Computed values

Within PBEsol, LaAgMgAl4 (P4/mmm) (on the lattice of LaAgMgIn4) (remark: without LO-TO splitting) is found to have a highest zone-center phonon frequency of 224 cm⁻¹.